First-principles data

Q: What does GGA-PBEsol give for the band of the antisymmetric Si-C stretch of CH3 bonded to Si (mixed with the skeletal bend at Si bonded to two C, Cl and O; one mode per cell) at the reacting site after the step O-H* + SiMe3Cl → O-SiMe2Cl* + CH4 on amorphous SiO2 surface with 4.1 OH groups per nm² (1.5 nm² cell) (remark: not checked against measurements; one small patch, and a learned potential made the glass; the product may have lower forms)?
A: The IR intensity per cell with the field normal to the surface is 0.1 km/mol.

Task: estimate the GGA-PBEsol result for the band of the bend of SiH bonded to Ge and two Si (2 modes per cell) at the reacting site after the step SiH2* → SiH* + H* (bridging neighbouring atoms of two dimers in one row (Ge and Ge)) on otherwise pristine 2×1-reconstructed silicon (001) surface (2.4 nm² cell) (remark: not checked against measurements; the product may have lower forms; rough, from few k-points).
Answer: integrated IR absorption intensity per cell, summed over both in-plane polarisations 980 km/mol